Calculated properties

gaseous GeCl2(OiPr), name: dichloro(isopropoxo)germanium | ωB97M-V//ωB97X-D3(BJ) | Cl 3p character of the excess-electron orbital in the relaxed anion: 36 % | Ge 4s character of the excess-electron orbital in the relaxed anion: 28 % | Ge 4p character of the excess-electron orbital in the relaxed anion: 26 % | O 2p character of the excess-electron orbital in the relaxed anion: 5 % | √⟨r²⟩ of the excess-electron orbital at the anion's equilibrium structure: 2.1 Å
gaseous SnCl3(NiPr2), name: trichloro(diisopropylamido)tin | ωB97M-V//ωB97X-D3(BJ) | Cl 3p character of the excess-electron orbital in the relaxed anion: 38 % | Sn 5s character of the excess-electron orbital in the relaxed anion: 31 % | Sn 5p character of the excess-electron orbital in the relaxed anion: 17 % | N 2p character of the excess-electron orbital in the relaxed anion: 7 % | √⟨r²⟩ of the excess-electron orbital at the anion's equilibrium structure: 2.3 Å